DFT results

| Compound | Symmetry | System | Functional | Remark | Result |
|---|---|---|---|---|---|
| rhombohedral ordered Hf₀.₄Zr₀.₄Ti₀.₂N | R3̄m | - | PW91 | - | density of states within about 0.4 eV of the Fermi energy 0.345 states/eV per atom |
| Hf8N5 | P-4m2 | neutral O interstitial, 26-atom cell, Hf-rich | r²SCAN+rVV10 | doubtful: it includes the strain energy of another functional's geometry | formation energy -5.03 eV |
| monoclinic ordered Sn₀.₅Ge₀.₅Bi₂Se₄ | Cm | freestanding sheet, number of layers: 1 | PBE+D3(BJ) | - | cleaving energy 0.44 J/m² |
| CsCl-type iron rhodium | - | (110)-oriented surface, 12.6 Å thick film | RPBE | doubtful: it includes the strain energy of another functional's geometry | E_surf 1.79 J/m² |
| tetragonal RhAl₃ | P4/mmm | (110)-oriented surface, 10.1 Å thick film | r2SCAN | doubtful: it includes the strain energy of another functional's geometry | E_surf 1.67 J/m² |
| orthorhombic Ga₂AlAs₃ | Imm2 | (100)-oriented surface, 10.0 Å thick film | r2SCAN | - | E_surf 0.77 J/m² |
| monoclinic NaLi₂N₃C₃O₃ | Cm | - | MACE-MPA-0 (machine-learned potential) | - | average volume per atom 13.2 Å^3/atom |
| NaLiTaNbO6 | R3 | - | HSE06@PBE | - | theoretical VBM–CBM gap 5.09 eV |
| hexagonal ScTaC₂ | P6₃/mmc | Ta_Sc⁰, 32-atom supercell, elemental reference states | PET-OMAD-S (machine-learned potential) | - | formation energy -1.26 eV |
| rock-salt TiC | Fm-3m | - | r2SCAN | - | density of states within about 0.2 eV of the Fermi energy 0.128 states/eV per atom |
| MoP | P-6m2 | (11-20) surface, 11.4 Å film | RPBE | - | density of states within about 0.2 eV of the Fermi energy 0.701 states/eV per atom |
| Ta₃Cl₈ | - | freestanding sheet | LDA | - | WF 4.33 eV |
| HfNi | - | film with its surfaces parallel to the (010) planes, ~15 Å thick, outermost Hf replaced by Zr | PBEsol | - | density of states within about 0.2 eV of the Fermi energy 0.739 states/eV per atom |
| tetragonal Ru₂CoCuAl₈ | P4/mmm | - | PET-OMat-S (machine-learned potential) | - | formation enthalpy -0.40 eV atom⁻¹ |
| WC-type tantalum nitride | - | (112̄0)-oriented surface, 4.4 Å thick film | r2SCAN | - | density of states within about 0.2 eV of the Fermi energy 1.014 states/eV per atom |
| romarchite (tin monoxide) | - | freestanding sheet, 2-layer | PBE+D3(BJ) | - | cleaving energy 0.58 J/m² |